| compound | symmetry | method | reflectance dip wavelength [nm] | reflectance at the dip [%] |
|---|---|---|---|---|
| La3Ga4Al2 | C2/m, No. 12 | r²SCAN | 580 | 44 |
| Y6AsP2S3 | C2/m, No. 12 | r²SCAN | 640 | 3 |